{"formula": "Si-terminated C54 TiSi2(010) under a thin melt-quenched TiN layer", "case": "layer of 44 atoms per nm², mean of 2 samples, cut with its top layer 0.72 Å above the next (Ti) layer, 163 Å² surface cell, with a the shortest axis and c the longest", "xc": "r2SCAN", "remark": "not checked against measurements; a learned potential made the layer; the bare face reconstructs in this cell; so thin a layer can crystallize, which makes the result depend on the cell", "share of surface-reflected electrons that conserve k∥": 0.33, "fraction of electrons reflected into a different band": 0.52}
{"formula": "Al-terminated CsCl-type RuAl(100) roughened by a half-monolayer strip of its own atoms between two straight steps", "case": "steps about 14.9 Å apart, 89 Å² surface cell", "xc": "r2SCAN", "remark": "not checked against measurements", "share of surface-reflected electrons that conserve k∥": 0.47, "fraction of electrons reflected into a different band": 0.17}
{"formula": "hcp Ru(0001) roughened by a two-layer-high mound of about one monolayer of its own atoms", "case": "surface area per cell: 101 Å²", "xc": "r2SCAN", "remark": "not checked against measurements", "share of surface-reflected electrons that conserve k∥": 0.16, "fraction of electrons reflected into a different band": 0.65}
{"formula": "CuAl(001)-Al (C2/m), flat clean surface", "case": "cut with its top layer 0.22 Å above the next (Al) layer, termination variant 1, 146 Å² surface cell, cell with β = 125°", "xc": "r2SCAN", "remark": "not checked against measurements; the bare face reconstructs in this cell", "share of surface-reflected electrons that conserve k∥": 0.65, "fraction of electrons reflected into a different band": 0.44}
{"formula": "CsCl-type IrAl(110) with 7.9 H atoms per nm², deposited at random and annealed", "case": "mean of 2 samples, 101 Å² surface cell", "xc": "r2SCAN", "remark": "not checked against measurements; a wider cell would probably scatter more", "share of surface-reflected electrons that conserve k∥": 0.78, "fraction of electrons reflected into a different band": 0.08}
{"formula": "bcc Mo(211) roughened by a compact island of about half a monolayer of its own atoms", "case": "surface area per cell: 146 Å²", "xc": "r2SCAN", "remark": "not checked against measurements", "share of surface-reflected electrons that conserve k∥": 0.37, "fraction of electrons reflected into a different band": 0.43}
{"formula": "D022 Al3Hf(112) with one adsorbed O atom per cell", "case": "surface area per cell: 116 Å²", "xc": "r2SCAN", "remark": "not checked against measurements", "share of surface-reflected electrons that conserve k∥": 0.69, "fraction of electrons reflected into a different band": 0.27}
{"formula": "annealed fcc Al(111) surface with 3.6 randomly deposited O atoms per nm²", "case": "mean of 2 realizations, slab cross-section 111 Å²", "xc": "r2SCAN", "remark": "not checked against measurements; the samples are probably one ordered structure", "share of surface-reflected electrons that conserve k∥": 0.56, "fraction of electrons reflected into a different band": 0.10}
{"formula": "Os2Al3-type Ru2Al3(110) with one adsorbed Cl atom per cell", "case": "155 Å² surface cell", "xc": "r2SCAN", "remark": "not checked against measurements", "share of surface-reflected electrons that conserve k∥": 0.81, "fraction of electrons reflected into a different band": 0.42}
{"formula": "hcp Ru(10-10) roughened by 0.5 monolayer of its own atoms on random lattice sites and then under a thin melt-quenched RuO2 layer", "case": "coverage 42 atoms/nm², average of 2 configurations, top two substrate layers 0.78 Å apart as cut, 92 Å² surface cell", "xc": "r2SCAN", "remark": "not checked against measurements; a learned potential made the layer", "share of surface-reflected electrons that conserve k∥": 0.28, "fraction of electrons reflected into a different band": 0.59}
{"formula": "CsCl-type ScAl(110) with 7.8 O atoms per nm², deposited at random and annealed", "case": "mean of 2 samples, 128 Å² surface cell", "xc": "r2SCAN", "remark": "not checked against measurements; the bare face reconstructs in this cell", "share of surface-reflected electrons that conserve k∥": 0.54, "fraction of electrons reflected into a different band": 0.27}
{"formula": "fcc Ir(100) with one adsorbed H atom per cell", "case": "118 Å² surface cell", "xc": "r2SCAN", "remark": "not checked against measurements", "share of surface-reflected electrons that conserve k∥": 0.93, "fraction of electrons reflected into a different band": 0.16}